DFT results

1. amorphous InGaZnO4 with 6.9 OH per nm², O atom (bonded to C, and to Ga of the surface) of intact adsorbed acetic acid, coverage 0.86 per nm²: PBEsol ΔSCF on r²SCAN+rVV10 geometries (remark: its lab check passed, but had no case like this; one small patch, and a learned potential made the glass; the surface is metastable, as it has a lower form) BE(O 1s) relative to E_vac of the surface prior to adsorption (single-line experimental calibration) 537.13 eV, ΔBE(O 1s) vs. the substrate peak 2.49 eV
2. bare monoclinic ZrO2(-111), surface O atom (bonded to 2 Zr, and to C of the adsorbate; 0.1 Å above the adsorbate-free surface's top heavy atom) beside intact adsorbed hexafluoroacetylacetone (enol), coverage 0.75 per nm²: r²SCAN ΔSCF on r²SCAN+rVV10 geometries (remark: its lab check passed, but had no case like this; at best metastable, as a reacted form is lower) BE(O 1s) relative to E_vac of the surface prior to adsorption (single-line experimental calibration) 536.58 eV, ΔBE(O 1s) vs. the substrate peak 1.43 eV, O 1s core-level shift excluding final-state screening, relative to the same line of the substrate 0.63 eV, core-hole screening contribution to the O 1s BE shift relative to the substrate signal 0.80 eV
3. amorphous SiO2 with a surface OH density of 4.1 nm⁻², O atom (in C8H11O2Si; bonded to C and Si; accepting an H bond from O) of the adsorbed product of the step O-H* + SiPh(OMe)3 → O-SiPh(OMe)2* + MeOH, coverage 0.69 per nm²: r²SCAN ΔSCF on r²SCAN+rVV10 geometries (remark: its lab check passed, but had no case like this; one small patch, and a learned potential made the glass; the surface is metastable, as it has a lower form; the product may have lower forms) BE(O 1s) relative to E_vac of the surface prior to adsorption (single-line experimental calibration) 538.39 eV, ΔBE(O 1s) vs. the substrate peak 0.19 eV, O 1s core-level shift excluding final-state screening, relative to the same line of the substrate 0.15 eV, core-hole screening contribution to the O 1s BE shift relative to the substrate signal 0.04 eV
4. clean α-Al2O3(0001) slab, surface O atom (bonded to 5 Al; 2.2 Å below the adsorbate-free surface's top heavy atom; one of 2 alike) beside reacted AlMe3 (split into CH3Al (on O) and 2 × CH3 (on Al)), coverage 0.73 per nm²: PBEsol ΔSCF on r²SCAN+rVV10 geometries (remark: its lab check passed, but had no case like this; other products may be lower) BE(O 1s) relative to E_vac of the surface prior to adsorption (single-line experimental calibration) 535.84 eV, ΔBE(O 1s) vs. the substrate peak 0.38 eV
5. bare Rh(111) slab, O atom (bonded to C, and to Rh of the surface; accepting an H bond from O) of intact adsorbed hexafluoroacetylacetone (enol), coverage 1.01 per nm²: PBEsol ΔSCF on r²SCAN+rVV10 geometries (remark: its lab check passed, but had no case like this) O 1s XPS peak position on a Fermi-referenced binding-energy scale calibrated with one measured line 530.58 eV
6. CoSi2(111) (bare, Si-Co-Si termination), O atom (bonded to C, and to Si of the surface) of intact adsorbed acetone, coverage 0.91 per nm²: r²SCAN ΔSCF on r²SCAN+rVV10 geometries (remark: its lab check passed, but had no case like this; a bond of the surface opens) O 1s XPS peak position on a Fermi-referenced binding-energy scale calibrated with one measured line 530.61 eV
7. monoclinic HfO2(010) film with W(110) top and bottom electrodes and 5.6 × 10¹⁴ cm⁻² of extra oxygen, mean line of the regular O atoms 3 to 5.5 Å from the metal in the monoclinic HfO2(010) in a stack: LAK ΔSCF on r²SCAN geometries (remark: one small model of the interface; the oxide's binding energies are probably too high) Fermi-level-referenced O 1s binding energy (calibrated with one measured line) 531.03 eV
8. clean NiAl(110) surface, O atom (in OS; bonded to S, and to Al of the surface) of reacted SOCl2 (split into OS (on Al and Ni) and 2 × Cl (on Al and Ni)), coverage 1.08 per nm²: PBEsol ΔSCF on r²SCAN+rVV10 geometries (remark: its lab check passed, but had no case like this; other products may be lower) O 1s XPS peak position on a Fermi-referenced binding-energy scale calibrated with one measured line 530.13 eV